First-principles data

[PET-MAD-S 1.6+D3(BJ) (machine-learned potential)] AlAuTe2 (I-42d, tetragonal) (remark: without LO-TO splitting): highest Γ-point phonon frequency = 316 cm^-1
[PBEsol] RbH (rubidium hydride) (R3m, rhombohedral) (remark: without LO-TO splitting): highest Γ-point phonon frequency = 747 cm^-1